Within r2SCAN+rVV10, a zero-bias junction of w-AlN(0001) with Co-terminated CoSi2(001) on both sides (8 cation planes thick, fluorite-type CoSi2 strained to fit the film, abrupt single-domain model, at the interface that the polarization points toward) (remark: not checked against measurements; an electrode reconstructed) is found to have an areal density of contacts between nitrogen in the film and cobalt in the electrode of 4.8 per nm², a d_min(N_film–Co_electrode) of 2.11 Å, a mean interfacial bond length between film N and electrode Co of 2.11 Å, an areal density of contacts between aluminum in the film and cobalt in the electrode of 14.4 per nm², a d_min(Al_film–Co_electrode) of 2.28 Å and a mean interfacial bond length between film Al and electrode Co of 2.42 Å.